Computed values

Ni5O8 (R-3m), substitutional Cl on the O site (3-fold site), 1 in 16
functional: DFT (PBEsol)
remark: doubtful: the cells may be in different spin or electronic states, so their differences needn't come from the stated change
DOS near E_F (about ±0.4 eV): 0.519 states/eV per atom
spin polarization near E_F: 17.65 %
total magnetization of the cell: 4.855 Bohr magnetons
largest atomic spin magnetic moment: 1.427 Bohr magnetons

SrAgZnSi2(100) slab (I-4m2), 6.4 Å film
functional: HSE06 hybrid DFT
computed bandgap energy: 0.00 eV

Ca2Ge3O8(110) slab (C2/m), 15.4 Å film
functional: DFT (PBEsol)
electron affinity χ: 3.64 eV

MgBe2P2 (P-3m1)
functional: SOGGA
heat of formation: -0.45 eV atom⁻¹

Pd6S (P-31c), neutral interstitial Pd, 42-atom cell
functional: r2SCAN+SOC
DOS near E_F (about ±0.4 eV): 0.620 states/eV per atom

La3Ir3Ga2 (P21/m), neutral vacant Ir site (8-fold site), 32-atom cell
functional: vdW-DF-C09
DOS near E_F (about ±0.4 eV): 0.694 states/eV per atom

CaRhSiN(100) slab (P4/nmm), 7.7 Å film
functional: r2SCAN meta-GGA
work function φ: 3.58 eV

Y2RuFeSi2 (P-4m2), Pb substituting for Si, 1 in 8
functional: DFT-LDA
DOS near E_F (about ±0.4 eV): 0.810 states/eV per atom

TiVO4 (I41md), (100) surface, 9.7 Å film
functional: DFT (PBEsol)
magnetic moment: 0.17 Bohr magnetons per atom

AgVF6 (R-3), substitutional Hg on the Ag site, 1 in 4
functional: HSE06 hybrid DFT
remark: doubtful
computed maximum bandgap in the neighbourhood of the Fermi energy: 0.944 eV

CaYAgIn (F-43m), substitutional Ge on the In site, 1 in 8
functional: r2SCAN meta-GGA
ΔE_sub: -0.67 eV

YScB4 (P6/mmm)
functional: rev-vdW-DF2
DOS near E_F (about ±0.4 eV): 0.317 states/eV per atom

Ca3SiO4Br2(110) slab (P-1), 8.8 Å film
functional: r2SCAN+rVV10
electron affinity χ: 2.09 eV

Sc2Se (Pnma)
functional: HSE06 hybrid DFT
remark: doubtful: it includes the strain energy of another functional's geometry
heat of formation: -1.13 eV atom⁻¹

Cs2MoOF5, slab cut parallel to the (100) plane, about 10 Å thick ({110} on the underlying cubic axes), with Br for the outermost F
functional: HSE06 hybrid DFT
largest atomic spin magnetic moment: 0.549 Bohr magnetons

Rh6Al2B (Fm-3m), substitutional Sn on the Al site, 1 in 8
functional: r2SCAN+SOC
remark: doubtful
ΔE_sub: 0.61 eV

IrCo (P-6m2)
functional: r2SCAN+rVV10
magnetic moment: 1.27 Bohr magnetons per atom

LuHOS (P21/m)
functional: SevenNet-l3i5 (machine-learned potential)
mean atomic volume: 14.7 Å3/atom

Ta2WMoP4 (P-6m2), neutral H interstitial, 32-atom cell, from the pure elements
functional: DFT (PBEsol)
formation energy: 0.08 eV

SrRuRhP2(100) slab (I-4m2), 7.9 Å film
functional: r2SCAN meta-GGA
specific surface energy: 1.45 J/m^2

LiBa2AgP2 (P-6m2)
functional: r2SCAN meta-GGA
direction-averaged hole mass m_h (harmonic mean): 0.190 m0

LuTaO4(110) slab (C2/m), 11.3 Å film
functional: HSEsol+SOC
valence band maximum below the vacuum level: 7.63 eV

AuGaS2 (R-3m), (11-20) surface, 3.6 Å film
functional: optPBE-vdW
remark: doubtful: it includes the strain energy of another functional's geometry
specific surface energy: 0.18 J/m^2

Ni3GaTe2, Sn substituting for Ga in a sheet, 25% Sn
functional: rev-vdW-DF2
work function φ: 4.45 eV

Th2N2S (P-3m1), (11-20) surface, 15.9 Å film
functional: HLE16
valence band maximum below the vacuum level: 4.88 eV

Mg3Nb6O11 (P-3m1), substitutional vanadium on the Mg site (4-fold site), 1 in 6
functional: DFT (PBEsol)
remark: doubtful: the moment doesn't fit the electron count, so bands are partly filled on this k-mesh
total magnetization of the cell: 1.875 Bohr magnetons
largest atomic spin magnetic moment: 1.461 Bohr magnetons

CsCl-type VRu(110) slab, 12.6 Å film
functional: WC
DOS near E_F (about ±0.2 eV): 1.349 states/eV per atom

La2Pd2ZnSn (Pmc21)
functional: HSE06 hybrid DFT
DOS near E_F (about ±0.4 eV): 0.462 states/eV per atom
ΔH_mix relative to LaPdZn (Pnma) and LaPdSn (Pnma): 12.94 meV atom⁻¹

MgYAl(10-10) slab (P-62m), 6.3 Å film
functional: r2SCAN+SOC
DOS near E_F (about ±0.2 eV): 0.990 states/eV per atom

Cu4Cd2Si2Te3S5 (Pm)
functional: HSE06 hybrid DFT
average distance from S to its 4 nearest neighbors: 2.373 Å
average distance from Te to its 4 nearest neighbors: 2.608 Å

BaTlSb (P63mc)
functional: r2SCAN+SOC
remark: doubtful
conduction-band effective mass: 0.35 m0

monoclinic Cu2SiS3, substitutional Mo on the Si site, 1 in 6
functional: r2SCAN meta-GGA
ΔE_sub: 0.77 eV